[r²SCAN+U+rVV10] NaBi2FeO6 (R3): density = 7.39 g/cm³, energy above competing phases = 28 meV/atom
[r2SCAN] IrIn31Sb32 (No. 8): density = 5.68 g/cm³, energy above competing phases = 37 meV/atom, cohesive energy = 2.77 eV/atom, states at Fermi level = 0.08 per eV per atom
[PBEsol] NaSr4B3N6 (Im-3m): calculated least direct gap = 2.83 eV
[r²SCAN+rVV10] TiIn31P32 (P-43m): formation energy = -0.35 eV per atom
[r2SCAN] tetragonal spinel CuRh2O4 (001): surface energy = 1.28 J/m²
[r2SCAN] Cu3Mo2O9 (No. 62): bulk modulus = 56 GPa
[r²SCAN+U] Ca2CuMoO6 (No. 14): formation energy = -2.36 eV per atom
[r²SCAN+rVV10] InGa2S4 (310) (No. 44): surface energy = 0.77 J/m²
[r2SCAN] ordered Ti3Ge0.5Si0.5 (No. 81): bulk modulus = 130 GPa
[r2SCAN] Y4GaN3 (No. 194): shear modulus = 84 GPa, Young's modulus = 206 GPa
[r²SCAN+rVV10] ordered BaTe0.5S0.5 (No. 166): bulk modulus = 38 GPa
[r²SCAN+U] Ba8Ni3Ta4O24 (No. 166): bulk modulus = 105 GPa
[r²SCAN+rVV10] Sr2LaIn5As6 (P3m1): formation energy = -0.86 eV per atom
[r2SCAN] Ti4RuO10 (210) (No. 136) (remark: may be polar): surface energy = 1.11 J/m²
[r2SCAN] CdZn2F6 (010) (No. 60): surface energy = 0.62 J/m²
[r²SCANh] CsGdO2 (No. 194): largest atomic moment = 6.90 μB, magnetisation = 0.00 T, lead of parallel spins over the best other order = -3 meV per magnetic atom
[r²SCAN+rVV10] La6CuW2O13Cl5 (P-1): bulk modulus = 105 GPa
[r2SCAN] La7Se10 (Cc): density = 6.17 g/cm³, energy above competing phases = 18 meV/atom, cohesive energy = 5.42 eV/atom, states at Fermi level = 0.47 per eV per atom
[r²SCAN+rVV10] BiTeSe (20-1) (No. 12): ionization energy = 5.13 eV
[r²SCAN+rVV10] Sr4SiTeSe (No. 24): shear modulus = 21 GPa, Young's modulus = 53 GPa
[r2SCAN] Li4MgN2 (No. 166): magnetic moment = 0.00 μB per atom
[r²SCAN+rVV10] cadmium(II) telluride (110): surface energy = 0.37 J/m²
[r²SCAN+D4] Li3Cu(C6H4O3N)4·4H2O (P1): density = 1.74 g/cm³, energy above competing phases = 273 meV/atom
[r2SCAN] MoPt2-type WPt2: magnetic moment = 0.00 μB per atom